## Si on Ga's site with added H near the interface of Al2O3 on cation-terminated In0.5Ga0.5As(001), interface 1 (cation-terminated upper (001) face of In0.5Ga0.5As under Al2O3), 3.7 Å into In0.5Ga0.5As
r2SCAN meta-GGA results
remark: one site in one model; the passivant doesn't stay bonded at the defect; this method missed its lab check
As-H bond length (charge state +2): 1.510 Å
harmonic As-H stretch wavenumber (charge state +2): 2192 cm-1
anharmonic As-H stretch wavenumber (charge state +2): 2109 cm-1
harmonic As-D stretch wavenumber (charge state +2): 1561 cm-1
anharmonic As-D stretch wavenumber (charge state +2): 1519 cm-1